* ordered Al0.25Ga0.75N (space group P-43m): PBE0 calculated energy gap 4.39 eV [observed: Al0.25Ga0.75N (alloy, amorphous): optical gap = 4.1 eV (film, from transmission cutoff near 300 nm, UV-visible transmission)]